{"formula": "orthorhombic antipolar HfO2 (space group No. 61, Pbca) containing indium on 6.25% of its cation sites and charge-balancing oxygen vacancies on 1.56% of its O sites", "case": "εxx = εyy = 0% referred to the polar phase's (111) plane, this phase's own lowest-energy orientation, one SQS realization, Hf30In2O63", "xc": "r²SCAN+rVV10", "mean atomic charge of In from Bader analysis [e]": 2.02, "mean atomic charge of Hf from Bader analysis [e]": 2.73, "mean atomic charge of O from Bader analysis [e]": -1.36}